Within r²SCAN, La₃Sn₄ (Cmcm, #63) is found to have a formation energy of -0.9 eV/atom.

YRh6P4 (P-6) was studied in r²SCAN, where its formation energy equals -1.0 eV/atom.

Within r²SCAN, the (211) face of iron monosilicide (FeSi) (Pm-3m, #221) (no spin) is found to have a WF of 4.8 eV.

Within r²SCAN, the (100) face of La₄IrO₇ (C2/m, #12) is found to have a WF of 1.4 eV.